Calculated properties

[transition-state theory on ωB97M-V//PBE0-D3(BJ)] gas-phase reaction BiH2Ph → BiH + C6H6 (remark: not checked against measurements; the products need a change of spin): log10 of the first-order rate coefficient at the high-pressure limit, in s⁻¹, at 200 °C = -1.2, log10 of the first-order rate coefficient at the high-pressure limit, in s⁻¹, at 300 °C = 1.3, log10 of the first-order rate coefficient at the high-pressure limit, in s⁻¹, at 400 °C = 3.1